Simulation summary

| compound | space group | case | theory | result |
|---|---|---|---|---|
| RaSr3Zr4O12 | P4/mmm | - | r²SCANh | net magnetic moment 0.00 μB/atom |
| Fe6Zn2C | P4/mmm | - | r2SCAN | density 7.69 g/cm³; energy above competing phases 87 meV/atom; cohesive energy 4.21 eV/atom; states at Fermi level 0.59 per eV per atom |
| Hf6Cu7Zn16 | Fm-3m | - | r²SCAN, from the optical spectrum | plasma energy of the free electrons 2.56 eV |
| CaLaFeTaO6 | Pc | - | r²SCAN+U, with HSE06's ε∞ | static dielectric constant 24.6 |
| Sc5Ge3 | P63/mcm | - | r2SCAN | phonon-limited resistivity at 300 K 86.2 μΩ cm |
| Na2Zn2Al | Immm | - | Meep, on r²SCAN | wire grid's extinction ratio at 193 nm 0.2 dB; wire grid's transmittance at 193 nm 20 % |
| NiIr3Si2 | P-4m2 | (201) facet, NM calculation | r2SCAN | surface energy 2.27 J/m2 |
| Ac2ZnO2 | I4/mmm | - | r2SCAN | bulk modulus 49 GPa |